La2Cu3SnGe4 (P-4m2)
functional: r2SCAN
nearest neighbours (Cu–Ge): 2.39 Å
nearest neighbours (Sn–Ge): 2.69 Å
nearest neighbours (La–Ge): 3.24 Å

BiSn4S5 (#79)
functional: r²SCAN+rVV10
states at Fermi level with spin-orbit coupling: 0.23 per eV per atom

PdPtBi (C2/m)
functional: r2SCAN
electrons per atom (filled shells, Pd 4d): 9.3
band centre from the Fermi level (filled shells, Pd 4d): -2.78 eV
electrons per atom (filled shells, Pt 5d): 9.1
band centre from the Fermi level (filled shells, Pt 5d): -3.12 eV
electrons per atom (filled shells, Bi 6s): 1.8
band centre from the Fermi level (filled shells, Bi 6s): -11.11 eV

Mo3MnB4 (#25)
functional: r2SCAN
elastic constant (C11): 569 GPa
elastic constant (C12): 158 GPa
elastic constant (C13): 168 GPa
elastic constant (C22): 506 GPa
elastic constant (C23): 182 GPa
elastic constant (C33): 524 GPa